* reaction SiH3CH3* → CH3* + SiH3* on Si-terminated PtSi(011) (axes b < a < c) precovered with 4.4 PF3 per nm², supercell area of 1.58 nm²: harmonic transition-state theory on RPBE//rev-vdW-DF2 (remark: the layer rearranges into a lower form than its reference; counts from the reactant's rearranged layer; the search may have missed a lower arrangement of the layer; the reactant is unbound in this method, so this means little) log10(k1/s⁻¹), forward step, T = 200 °C -9.0, log10(k1/s⁻¹), forward step, T = 300 °C -5.6, log10(k1/s⁻¹), forward step, T = 400 °C -3.3
* P in place of one Si atom 5.0 Å below the Si/Ti-terminated TiSi(210) surface, axes b < c < a: RPBE on rescaled rev-vdW-DF2 geometries (remark: the same calculation in rev-vdW-DF2 missed its lab check on pure metals) reaction energy of P-for-Si substitution by PH3 gas, with 3/2 H2(g) and solid Si as by-products -0.29 eV
* decomposition of SiH3N(CH3)2* to SiH2N(CH3)2* + H* over Co/Si-terminated CoSi(100) in the presence of preadsorbed atomic chlorine (8.5 atoms/nm²), supercell area of 1.17 nm²: harmonic transition-state theory on optB88-vdW//rev-vdW-DF2 (remark: the same calculation in rev-vdW-DF2 missed its lab check on clean surfaces' barriers; the surface itself rearranges; the layer rearranges into a higher form than its reference, and a lower one may exist; any barrier to entering the layer is left out; may be too fast, as any rise to the separated fragments isn't counted) log10 γ (reaction probability per gas-phase collision with the surface, no blocking by the layer, 300 °C) -8.8
* In_Si point defect close to the interface of amorphous SiO2 on amorphous InGaZnO4, 2.1 Å from interface 1 in a-SiO2, coordinated by 4 O: HSE06 (remark: one site in one model; includes a wider rearrangement of the stack; involves a charge at which the stack's own anions bond to each other; not converged with the cell's size; its depth differs with its charge; this method missed its lab check) +1/-1 CTL referenced to the VBM of amorphous InGaZnO4 1.36 eV, (+1/-1) charge transition level below the CBM of amorphous InGaZnO4 1.26 eV, +1/-1 CTL referenced to the VBM of amorphous SiO2 1.88 eV, (+1/-1) charge transition level below the CBM of amorphous SiO2 5.59 eV
* amorphous In-Ga-Zn-O (In:Ga:Zn = 2:3:1), Ga atom (bonded to 5 O; to 4 O without the defect; 2.77 Å from the defect) at an O vacancy holding two H (charge +2; as one H on metal and a hydroxyl; the missing O was bonded to 1 In and 2 Ga; nearest metals Ga at 1.9 Å, In at 1.9 Å, Ga at 3.1 Å, Ga at 3.2 Å and Ga at 3.6 Å): HSE06 on r²SCAN geometries (remark: such values missed their lab check; a learned potential made the glass; includes a lasting rearrangement of the glass) ⁷¹Ga NMR quadrupolar coupling parameter C_Q -8.7 MHz
* protonolysis reaction RhF6 + CH3C(O)OH → Rh(CH3C(O)O)F5 + HF in the gas phase: transition-state theory with Eckart tunneling on PBE0-D3(BJ)//ωB97X-D3(BJ) (remark: the same calculation in ωB97M-V missed its lab check on rates; overstated, as the saddle lies below the reactants) log10(k∞/cm³ molecule⁻¹ s⁻¹) at 100 °C -13.4, log10(k∞/cm³ molecule⁻¹ s⁻¹) at 200 °C -13.2, log10(k∞/cm³ molecule⁻¹ s⁻¹) at 300 °C -13.0, log10(k∞/cm³ molecule⁻¹ s⁻¹) at 400 °C -12.9
* a free-standing (010) film of 6 cation layers cut from polar orthorhombic (Pca21) ZrO2, polar axis c, 2×1 cell, bare, doped with 1 Sr for Zr and 1 O vacancy per 54 Å² cell, dopants in the outermost cation layer: r²SCAN+rVV10 (remark: not checked against measurements) dopant formation energy with rock-salt SrO as source and monoclinic ZrO2 as sink -1.209 eV per Sr, ΔE_vac(doped) − ΔE_vac(undoped) with ΔE_vac taken as dopant-side face minus far face -1.39 eV
* m-ZrO2, complex formed by F incorporated on the O sublattice and Al incorporated on the Zr sublattice, charge +1, spin 1/2, on the O site with 3 Zr at a mean 2.09 Å, about C1 symmetry, nucleus: O with 3 Zr at 2.05 to 2.17 Å, 2.74 Å from the atom with the most spin: PBEsol on HSE06 geometries (remark: a lower, rearranged state exists) ¹⁷O A_iso -4.95 MHz, anisotropic ¹⁷O hyperfine coupling constant b (A∥ = a + 2b) -11.9 MHz, CQ(¹⁷O) -0.92 MHz, N↑ − N↓ in the atom's Voronoi cell 0.077 electrons
* 2H-MoS2, complex formed by P incorporated on the S sublattice and N incorporated on the S sublattice, 2H polytype, at the measured lattice, charge 0, C3v symmetry, atom: the defect's P, with 1 N and 3 Mo as neighbours: r2SCAN (remark: the structure may be metastable in r2SCAN) largest eigenvalue of the on-site force-constant matrix (all other atoms held fixed) 12.5 eV/Å², self-force constant along the middle principal axis with the rest of the lattice frozen 12.5 eV/Å², on-site force constant along the softest direction (all other atoms fixed) 11.6 eV/Å²
* α-cristobalite SiO2(101) surface with 4.9 single silanol groups/nm², reaction Y-O-H* + SiCl4 → Y-O-SiCl3* + HCl (next cycle's ligand exchange; following O-H* + YCp3 → O-Y(C5H5)2* + CpH and then O-Y(C5H5)2* + H2O → O-Y(C5H5)(OH)* + CpH and then O-Y(C5H5)(OH)* + H2O → O-Y(OH)2* + CpH; the grafted Y is bonded to three O and one OH of the surface), cell area 1.63 nm²: r²SCAN+rVV10 (remark: a surface group had already gained or lost an atom, unlike in the equation; the starting fragment isn't quite the equation's) E_HOMO − E_vac of the slab before the reaction step -6.86 eV, position of the initial slab's lowest empty electronic state relative to E_vac -1.23 eV, E_HOMO − E_vac of the slab after the reaction step with any gaseous product removed -7.52 eV, lowest unoccupied energy level of the product slab with respect to vacuum, without any gaseous by-product -1.45 eV
* beta-Si3N4 (space group P63/m), C on Si's site next to Hf on Si's site, net spin 0 μB at charge -2 and 1 μB at charge -3: HISS (remark: it has rearranged away from the named sites) ΔQ (-2/-3) 1.24 amu^½ Å, maximum ionic displacement between the -2 and -3 charge states 0.13 Å
* amorphous ternary oxide containing gallium and zinc in a mole ratio of 2 to 1, O atom (bonded to 1 Ga and 2 Zn; to 1 Ga and 3 Zn without the defect; 3.19 Å from the defect) at interstitial H (charge -1; as a hydroxyl; nearest metals Ga at 2.4 Å, Zn at 2.5 Å, Zn at 3.1 Å, Ga at 3.1 Å and Zn at 3.2 Å): r2SCAN (remark: not checked against measurements; a learned potential made the glass; it may ionize in a larger cell; metals trap two of the electrons; without the cell's charged background, about 0.2 eV higher per unit of positive charge; with the core hole its sign may differ) O 1s binding energy shift in the initial-state approximation, relative to the O mean in the pristine film -0.96 eV, O 1s binding energy shift without final-state effects, relative to the same atom in the absence of the defect -0.79 eV
* bare Co(0001) surface, Hf atom (bonded to 4 F, and to 2 Co of the surface) of intact adsorbed HfF4, adsorbate coverage of 1.19 per nm²: r²SCAN ΔSCF on r²SCAN+rVV10 geometries (remark: not checked against measurements; less sure for a transition metal in a compound) EB(Hf 4f7/2) + Φ(adsorbate-free surface) − EB(Hf 4f7/2 of Hf bonded to 4 F in gas-phase HfF4) -3.82 eV, Hf 4f7/2 binding-energy shift excluding final-state relaxation, with the pre-adsorption surface work function added (reference: Hf bonded to 4 F in gas-phase HfF4) -0.47 eV, final-state (FS) term of the Hf 4f7/2 CLS (ref. Hf bound to 4 F in HfF4 gas, adsorbate-free surface WF added) -3.35 eV
* 4H-SiC, complex formed by interstitial H and vanadium incorporated on the Si sublattice, 4H polytype, charge +2, on the Si site with 4 C at 1.88 to 1.89 Å, atom: C with 1 H at 1.09 Å and 3 Si at 1.87 Å, 1.1 Å from the defect: r²SCAN ΔSCF (remark: such values missed their lab check; it made C-H's shift too negative) C 1s BE shift referenced to the same crystallographic site in the pristine host 0.98 eV, ΔEB(C 1s) relative to the perfect-crystal C site average 1.01 eV
* amorphous ternary oxide containing indium and gallium in a mole ratio of 1 to 2, O atom (bonded to 1 In and 2 Ga; 2.92 Å from the defect) at an O vacancy holding one H (charge +1; as H on metal; the missing O was bonded to 2 Ga; nearest metals Ga at 1.8 Å, Ga at 2.0 Å, Ga at 2.7 Å, In at 3.3 Å and In at 3.6 Å): HSE06 on r²SCAN geometries (remark: such values missed their lab check; a learned potential made the glass) ¹⁷O quadrupole coupling constant (C_Q) 4.90 MHz
* amorphous ternary oxide containing gallium and zinc in a mole ratio of 5 to 1, O atom (neighbours Ga at 1.85 Å (which has 4 O), Ga at 1.92 Å (4 O), Ga at 1.97 Å (4 O); 1.42 Å from the defect) at an O vacancy (charge +2; the missing O was bonded to 3 Ga; nearest metals Ga at 2.0 Å, Ga at 2.2 Å, Ga at 2.2 Å, Ga at 3.1 Å and Ga at 3.6 Å), 1 eV line broadening, absolute energy scale set by the measured peak of ZnO: r²SCAN with half a core hole (remark: such values missed their lab check; a learned potential made the glass) oxygen K-edge XAS onset (0.25 Mb cross-section threshold) 532.87 eV, O K-edge absorption centroid position in the 528–548 eV window 539.24 eV, position of the 1st of 3 absorption peaks at the O K edge 536.0 eV, energy of the 2nd of 3 maxima in the oxygen K-edge X-ray absorption spectrum 539.0 eV, O K-edge absorption peak energy (3rd of 3 peaks) 541.0 eV
* a-Ga2O3, Ga atom (with a share of the trapped electrons; neighbours O at 1.89, 1.90 and 1.91 Å; nearest metal Ga at 2.43 Å; 1.56 Å from the defect) at an O vacancy (charge 0; the missing O was bonded to 3 Ga; nearest metals Ga at 1.4 Å, Ga at 1.6 Å, Ga at 2.3 Å, Ga at 3.1 Å and Ga at 3.6 Å): r2SCAN (remark: a learned potential made the glass) ns(defect) − ns(no defect) within the same atom's sphere 0.10
* vacant O site near the interface of SiO2 on the (001) surface of Si0.5Ge0.5 strained to Si, 5.7 Å into the amorphous SiO2 from interface 1, total charge 0, reaction: Si-Si + H2 → Si-H + H-Si: HSE06 (remark: one path at one site in one model; not checked against measurements) energy at the top of the minimum-energy path relative to the unreacted neutral site and isolated H2 2.35 eV, energy of the reaction-path end point relative to the neutral site and H2 at infinite separation -1.18 eV
* wurtzite AlN (space group P63mc, hexagonal), Ir incorporated on the Al sublattice, net magnetization 3 μB (q = -1), 2 μB (q = -2): HSE06 (2-/-) defect level above the top of the valence band 4.30 eV, (2-/-) defect level below the bottom of the conduction band 1.30 eV
* amorphous InGaZnO4 surface bearing 6.9 OH groups per nm², reaction O-In(acac)2* + H2O → O-In(OH)(acac)* + Hacac (co-reactant's ligand exchange; following O-H* + In(acac)3 → O-In(acac)2* + Hacac; the grafted In is bonded to two O of the surface), 1.16 nm² supercell: HSE06-D3(BJ)//r²SCAN+rVV10 (remark: r2SCAN+rVV10 missed its lab check on barriers; a higher saddle may lie on the way; one patch of a glass that a learned potential made; the path ends above the lowest product, and the step's own rise may be far lower) overall kinetic barrier for reaction and desorption (largest cumulative climb between any state and a later one) 2.19 eV
* bare monoclinic HfO2(001), F atom (in C4F4; bonded to C; F-C 1.30 Å) of reacted hexafluorobutadiene (split into C4F4 (on Hf and O) and 2 × F (on Hf)), coverage 0.95 per nm²: PBEsol ΔSCF on r²SCAN+rVV10 geometries (remark: its lab check passed, but had no case like this; the surface is metastable, as it has a lower form; other products may be lower) F 1s core-level binding energy (CLBE, from the surface's pre-adsorption vacuum level, aligned to one measured peak) 693.94 eV
* ordered Hf0.5Zr0.5O2 (space group Pc, monoclinic), Cr incorporated on the Hf sublattice, polar orthorhombic phase, Hf and Zr in alternate (001) planes, charge +1, spin 1/2, about C1 symmetry, nucleus: O with 1 Cr at 1.61 Å, 1 Hf at 2.61 Å and 1 Zr at 2.70 Å, 1.61 Å from the atom with the most spin: HSE06 (remark: may be spin-contaminated) ¹⁷O A_iso 16.8 MHz, anisotropic ¹⁷O hyperfine coupling constant b (A∥ = a + 2b) -12.4 MHz, CQ(¹⁷O) 1.18 MHz, EFG asymmetry parameter η 0.27, N↑ − N↓ in the atom's Voronoi cell -0.214 electrons, l = 0 projected spin population in the atom's PAW sphere -0.004 electrons
* Cl in fcc Ir: grain-boundary diffusion, Σ9 (221)[1-10] symmetric tilt: RPBE (remark: the same calculation in r2SCAN missed its lab check) segregation energy from the Ir lattice interior, most stable bulk site as reference (negative = stable segregation) -1.60 eV
* amorphous ternary oxide containing gallium and zinc in a mole ratio of 1 to 1, Zn atom (bonded to 4 O; to 5 O without the defect; 2.35 Å from the defect) at an O vacancy (charge 0; the missing O was bonded to 2 Ga and 2 Zn; nearest metals Ga at 1.2 Å, Ga at 1.6 Å, Zn at 2.4 Å, Zn at 2.4 Å and Zn at 3.4 Å): r2SCAN (remark: not checked against measurements; a learned potential made the glass; with the core hole its sign may differ) Zn 1s binding energy shift in the initial-state approximation, relative to the Zn mean in the pristine film 0.09 eV, Zn 1s binding energy shift without final-state effects, relative to the same atom in the absence of the defect 0.31 eV
* thermal (plasma-free) ALD of W on W(110), WOCl4 + CO chemistry, doses: 10 Pa for 2 s then 100 Pa for 10 s, with 5 s purges: a mean-field microkinetic model on RPBE//rev-vdW-DF2 (worse than guessing on published processes) (remark: this model missed its lab check; etching, with solid C favoured; that may be false, as this functional puts deposition too far uphill; etching may be this functional's error) net W gain per ALD cycle at a substrate temperature of 400 °C -0.22 atoms/nm²
* Ti(CH3)Cl* → TiCl* + CH3* on Al-terminated Al3Ti(110) with 5.7 Al(CH3) nm⁻² preadsorbed, supercell area of 1.4 nm²: harmonic transition-state theory on RPBE//rev-vdW-DF2 (remark: the layer has a lower arrangement that the search missed; the saddle has no imaginary mode on a rigid slab; the search may have missed a lower arrangement of the layer) log10(k1/s⁻¹), forward step, T = 200 °C 5.4, log10(k1/s⁻¹), forward step, T = 300 °C 6.7, log10(k1/s⁻¹), forward step, T = 400 °C 7.6
* wurtzite ZnO(10-10) face after fluorination to 11.9 F atoms per nm², surface Zn atom (bonded to 2 F and O, and to O of the adsorbate; 0.2 Å below the adsorbate-free surface's top heavy atom) beside intact adsorbed iPrOH, adsorbate coverage of 0.75 per nm²: r²SCAN ΔSCF on r²SCAN+rVV10 geometries (remark: its lab check passed, but had no case like this; the surface is metastable, as it has a lower form; its calibration, in a metal, may not carry over; a bond of the surface opens) Zn 2p3/2 core-level binding energy (CLBE, from the surface's pre-adsorption vacuum level, aligned to one measured peak) 1028.72 eV
* substitutional Be on the Nb site in amorphous NbN, mean of the per-site values: r2SCAN (remark: not checked against measurements; a learned potential made the glass; some hops end in hardly any well; sites were chosen for an easy hop of the host's atom) migration barrier into a neighboring Nb vacancy 0.82 eV
* Zn_2 on hydroxylated α-Al2O3(0001) (15.3 bridging OH nm⁻²), lowest total energy among the structures sampled, no cluster-surface reaction: PBEsol (remark: the same calculation in r2SCAN+rVV10 missed its lab check) Eb = [n E_adatom/slab − E_cluster/slab − (n − 1) E_slab]/n 0.04 eV, adatom detachment energy (one atom, final state an isolated adatom) 0.09 eV, E_form per atom (vs. bulk metal) 1.40 eV, mean adsorption energy per atom relative to free atoms (positive = exothermic) 0.18 eV
* Si0.5Ge0.5(100) slab with one Si-bound OH and one Ge-bound H per dimer, alternating between the two sides of the row, C atom (in C2H6In; bonded to 3 H and In; one of 2 alike) of the adsorbed product of the step O-H* + InMe3 → O-InMe2* + CH4, adsorbate coverage of 0.82 per nm²: r²SCAN ΔSCF on r²SCAN+rVV10 geometries (remark: not checked against measurements; one random arrangement of the alloy; the product may have lower forms) C 1s core-level shift (CLS) referenced to C with 3 H and one In as bonded neighbors in the free TMIn molecule -0.82 eV, initial-state C 1s binding energy shift vs. C bonded to 3 H and In in gas-phase InMe3 0.56 eV, screening contribution to the C 1s binding-energy shift relative to C bonded to 3 H and In in trimethylindium vapour -1.38 eV
* inward diffusion of N at the stepped Mo(321) surface, the most weakly bound atom of an adsorbed layer of 5.4 N atoms/nm² (3 per cell), with the others left on the surface, from its most stable site up to 2.15 Å deep to that 2.15 to 4.3 Å deep: RPBE + harmonic transition-state theory on rescaled rev-vdW-DF2 geometries and vibrations (remark: not checked against measurements) lg(k/s⁻¹) at 200 °C -3.5, lg(k/s⁻¹) at 300 °C -0.6, lg(k/s⁻¹) at 400 °C 1.4
* cubic NiSi2 (space group Fm-3m, cubic), interstitial Nb: PBEsol on r²SCAN geometries (remark: not checked against measurements) solution energy of Nb relative to bulk Nb -0.08 eV